In$_{2}$Al$_{5}$P$_{7}$ [P3, #143] | DFT (r2SCAN) | electronic part of the relative permittivity at the r²SCAN level 7.94